Crystal & System & Functional & Remark & Result \\
\hline
isolated slab with 8 metal-atom layers built from bulk non-polar Pbcn HfO$_2$ in the (111) orientation & hkl relative to a 4.9 Å × 5.7 Å × 5.2 Å cell, unpassivated & one-shot HSE06 on r2SCAN+rVV10 orbitals and geometries & this method missed its lab check; the k-mesh can miss a band edge & ionization energy (IE) from the bulk VBM to the mean vacuum level of the two faces 8.62 eV \\
a free-standing (112) film of 3 cation layers cut from tetragonal (P42/nmc) ZrO2 & indexed on a 3.6 × 3.6 × 5.2 Å cell, bare, held to its symmetry & HSE06 on r2SCAN+rVV10 geometries & not checked against measurements; keeps its phase only while its symmetry is held; the k-mesh can miss a band edge & mean IE of the two faces 6.61 eV; E$_{ea}$ averaged over the two sides 1.77 eV; computed band gap (counting any surface states) 4.84 eV \\
a free-standing (100) film of 6 cation layers cut from monoclinic (P21/c) Hf0.5Zr0.5O2 & Hf and Zr in alternate planes, with 1 NH3 taken up on each face per 27 Å² cell & r2SCAN+rVV10 & the same calculation in HSE06 missed its lab check; sensitive to the arrangement of H; the k-mesh can miss a band edge & ionization energy (IE) from the bulk VBM to the mean vacuum level of the two faces 5.82 eV \\